DFT results

PBE+D3(BJ) predicts that NbMoSe3Te in P3m1, trigonal has a net magnetic moment μ of 0.04 μB per atom.